The reaction Si-C + H2S → Si-SH + H-C of one molecule with one Si-C bond in hydrogenated a-SiC containing 42 atom % H (Si<sub>40</sub>C<sub>44</sub>H<sub>60</sub> supercell) (at one 1.9 Å bond picked for a low transition state, with the attacked Si bonded to 4 C, and the leaving C to 4 Si at angles of 84°, 104° and 136° to the bond, with the molecule beside it, before it reacts) was studied in r2SCAN+rVV10 (remark: the glass is a bond-switching model), where its distance between the attacked Si and the leaving C equals 1.92 Å, its distance between the attacked Si and the S of the molecule equals 3.53 Å, its distance between the attacking molecule's sulfur and the transferring hydrogen equals 1.35 Å and its distance d(C–H) between the leaving and transferred atoms equals 2.26 Å.